the reaction cyclo[C(CHC)CHCHCHCH]* + O* → cyclo[C(CHC)CCHCHCH]* + OH* on Ir(111); RPBE//rev-vdW-DF2 (remark: the barrier may be too low, as DFT didn't follow the whole path); ΔE‡ from the separately adsorbed reactants: 1.55 eV
layered hexagonal (held flat) GaN with La on 16.7% of the cation sites, clamped to the wurtzite phase's (0001) plane at 0% biaxial strain, one quasi-random Ga40La8N48 cell; LDA (remark: not checked against measurements); lattice constant a: 3.285 Å; cell parameter c: 5.391 Å